{"compound": "Br1 Hg1", "space_group": "I4/mmm, No. 139", "system": "sheared by +3.38% between the [110] and [001] axes", "method": "PET-OMAD-S+D3(BJ) (machine-learned potential)", "strain energy [meV per atom]": 0.941, "shearing stress [GPa]": 0.320}
{"compound": "Ir1 Ni3 Si8", "space_group": "R-3m, No. 166", "system": "-1.2% (0001) biaxial strain", "method": "GFN1-xTB (tight binding)", "strain energy [meV per atom]": 1.734, "average in-plane stress (tensile positive) [GPa]": -1.371}